First-principles data

r2SCAN+rVV10 run on a free-standing (101) film of 8 cation layers cut from tetragonal (P42/nmc) HfO2, indexed on a 3.6 × 3.6 × 5.2 Å cell, with 4 H2O taken up on each face per 45 Å² cell (remark: the same calculation in HSE06 missed its lab check; it may have no barrier to the lower form; sensitive to the arrangement of H; only metastable; the k-mesh can miss a band edge) finished: ionisation energy from the bulk band edge (mean of both faces) = 5.69 eV
r²SCAN run on amorphous Ga-Zn oxide (Ga:Zn = 1:5), Zn atom (bonded to 4 O; 2.69 Å from the defect) at interstitial H (charge -1; as a hydroxyl; nearest metals Zn at 2.4 Å, Zn at 2.6 Å, Zn at 2.7 Å, Zn at 2.7 Å and Zn at 2.7 Å) (remark: not checked against measurements; a learned potential made the glass; metals trap two of the electrons, and in HSE06 such forms are almost never as stable as charge +1; includes a lasting rearrangement of the glass; without the cell's charged background, about 0.2 eV higher per unit of positive charge; with the core hole its sign may differ) finished: initial-state Zn 1s core-level binding energy shift relative to the Zn average in the defect-free film = -0.18 eV, initial-state Zn 1s core-level binding energy shift relative to the same atom in the defect-free structure = -0.15 eV
DD-r2SCAN run on β-Ga2O3 in C2/m, substitutional K on the Ga site (KGa), on the Ga site with 6 O neighbours at a mean 2.00 Å, net spin 1 μB at charge -1 and 0 μB at charge -2 (remark: one charge is never the lowest (negative U); the host also self-traps holes; such values missed their lab check) finished: vertical emission energy for recombination of a valence band hole with the defect in charge state -2 = 1.14 eV, vertical optical ionization energy, hole to the valence band, initial charge state -1 = 3.76 eV
PBE0-D3(BJ) on r2SCAN+rVV10 geometries run on borophosphosilicate glass with three B and two P to 14 Si (modelled as Si28B6P4O75), reaction Si-O + CH3OH → Si-OCH3 + H-O of one molecule with one Si-O bond, at one 1.66 Å bond picked for a low transition state, with the attacked Si bonded to 4 O, and the leaving O to 1 P and 1 Si at an angle of 123° to the bond (remark: the same calculation in r2SCAN+rVV10 missed its lab check on reaction energies; the glass is a bond-switching model; other bonds change too; includes a lasting rearrangement of the glass) finished: ΔrE relative to the infinitely separated molecule and glass, negative if exoergic = -0.58 eV
r²SCAN run on an O vacancy near the interface of amorphous SiO2 on β-Ga2O3(-201), 1.5 Å into the amorphous SiO2 from interface 1, total charge +1, reaction: among the atoms of Si-H-Si, a step that breaks Ga-O, O-Si and Si-H and forms Ga-O, Ga-O and O-H (remark: one path at one site in one model; may include a change elsewhere in the stack; not checked against measurements) finished: reaction energy = 1.46 eV
HSE06 on r2SCAN geometries run on single added Mo atom in borophosphosilicate glass of composition B:P:Si = 3:2:14, charge 0, mean over cells (remark: not checked against measurements; the glass is a bond-switching model; a lower path may be missing; an electronic state is unsure) finished: migration barrier over 10 Å from the lowest-energy site = 4.16 eV
ωB97M-V/SMD//B3LYP-D4 run on third transition structure along the Si–N scission pathway for the aqueous reaction of HF with silicon nitride modeled as a Si(NH2)2(OH)-NHSiH3 cluster, 1 further explicit water, etchant at 1 mol/L, associative path; at this point: Si-N breaks finished: bond order (Wiberg) of the Si–N linkage to the departing fragment = 0.14, intrinsic atomic orbital partial charge on the central silicon atom = 1.83 e, leaving N atom charge (IAO) = -0.99 e
transition-state theory on r2SCAN+rVV10 run on single Os adatom on clean MgO(100) (remark: this method missed its lab check on barriers; functionals disagree on its spin) finished: rate constant k_hop(25 °C) per path, easiest direction = 160 s⁻¹, rate constant k_hop(100 °C) per path, easiest direction = 14000 s⁻¹, rate constant k_hop(250 °C) per path, easiest direction = 2.2e+06 s⁻¹, rate constant k_hop(400 °C) per path, easiest direction = 3.8e+07 s⁻¹
r2SCAN+rVV10//rev-vdW-DF2 run on the reaction IrCl(CO)3* → IrCl(CO)2* + CO* on Al/Ir-terminated IrAl(110) precovered with 5.9 CH3 per nm², 1.02 nm² cell (remark: the same calculation in rev-vdW-DF2 missed its lab check on clean surfaces' barriers) finished: activation energy (Ea) relative to the adsorbed reactant state = 0.32 eV, TS energy vs. gas-phase reactant = -2.90 eV, transition-state energy relative to that on the clean surface, both referenced to the gas phase = 0.44 eV
rev-vdW-DF2//r2SCAN+rVV10 run on α-cristobalite SiO2(101) with 4.9 F per nm², etch step (*O)SiF3 + H(g) → *O• + SiHF3(g) (H• breaking the last Si-O back bond, from the Si side; once the site has reacted with 2 HF), 1.63 nm² cell (remark: not checked against measurements) finished: reactant adsorption energy before reaction (negative means binding) = -0.05 eV
ωB97M-V/SMD//B3LYP-D4 run on reaction of HF with Ti(OH)3–OTi(OH)3 (model compound for TiO2) that cleaves the Ti–O linkage in aqueous solution, no further explicit waters, etchant at 1 mol/L, a path on which the metal first binds the new group (remark: this method missed its lab check; the metal has fewer neighbors than in many solids, so may react far more easily than its film; the metal may hold too few waters; ωB97M-V's barriers on metals are below measured ones; forms with a further bridge, which can be much lower, were left out) finished: effective activation Gibbs energy at 25 °C (maximum rise above the lowest preceding minimum, reactants included) = 70.4 kJ/mol, per-bond log10 TST rate (rate in s⁻¹) for 1 M etchant at T = 25 °C = 0.5
harmonic transition-state theory on RPBE//rev-vdW-DF2 run on SiH3CH3(ads) → SiH2CH3(ads) + H(ads) on Si-terminated Mo3Si(110), CH3-precovered at 7.4 nm⁻², 1.35 nm² cell (remark: the layer has a lower arrangement that the search missed; the layer rearranges into a higher form than its reference, and a lower one may exist; any barrier to entering the layer is left out) finished: decadic logarithm of the reactive sticking coefficient at 300 °C in the absence of blocking by the layer = -15.9
HSE06 (partly with r2SCAN force constants) + T-matrix and Boltzmann transport run on sapphire (Al2O3), P interstitial defect (P(i)), charge -1, no free-carrier scattering, 1e20 defects/cm³ (remark: the same calculation in r2SCAN missed its lab check on dopants that give free carriers; the defect's scattering is probably a little low) finished: average phonon-defect scattering rate at 2 THz due to force-constant changes only = 4.6 ns⁻¹, average phonon-defect scattering rate at 3 THz due to force-constant changes only = 33 ns⁻¹, average phonon-defect scattering rate at 4 THz due to force-constant changes only = 260 ns⁻¹, average phonon-defect scattering rate at 6 THz due to force-constant changes only = 300 ns⁻¹, average phonon-defect scattering rate at 8 THz due to force-constant changes only = 250 ns⁻¹, average phonon-defect scattering rate at 12 THz due to force-constant changes only = 270 ns⁻¹
RPBE//r2SCAN+rVV10 run on β-Si3N4(0001) with respective NH2 and NH surface densities of 6.0 and 6.0 nm⁻², reaction N-H* + SiMe2Cl2 → N-SiMe2Cl* + HCl (first ligand exchange), 1.50 nm² cell (remark: r2SCAN+rVV10 missed its lab check on barriers) finished: activation energy Ea measured from the adsorbed state = 1.25 eV, transition state energy ETS referenced to the non-interacting reactants = 1.43 eV
r2SCAN+rVV10 run on (Ca, Ta) co-doped monoclinic ZrO2 (P21/c) with 6.25% Ca and 12.5% Ta on the cation sites, stress-free, one quasi-random Zr26Ta4Ca2O64 cell (remark: not checked against measurements) finished: min(apc, bpc, cpc) = 5.124 Å, median of the three pseudocubic lattice parameters = 5.223 Å, maximum pseudocubic lattice parameter = 5.278 Å
rev-vdW-DF2 run on surface step ZrCl4* + H* → ZrCl3* + HCl* on the Al-terminated (110) surface of D0_23 ZrAl3 finished: TS Zr···Cl distance (bond cleavage) = 5.00 Å, Cl-H bond length in the transition state (forming bond) = 1.46 Å, magnitude of the TS imaginary frequency with the slab atoms held fixed = 396 cm^-1, net Bader charge of the adsorbate at the transition state = -1.26 e, E_ZPE(TS) − E_ZPE(IS) = -0.09 eV